Simulation summary

With LDA on r2SCAN+rVV10 geometries, we obtain for an unsupported (001) nanosheet comprising 6 cationic layers of antipolar Pbca-ZrO<sub>2</sub> (planes indexed in a 10.1 × 5.3 × 5.1 Å lattice, bare surfaces, 2 aluminum replacing zirconium and 1 oxygen vacancy per 53 Å² cell, dopants in the middle of the film) (remark: not checked against measurements; the doped film is only metastable; includes a rearrangement of a face) a solution energy (taking up corundum and giving off monoclinic ZrO2) of 1.507 eV per Al and a magnitude of the change on doping in the vacuum-level step of 0.32 eV.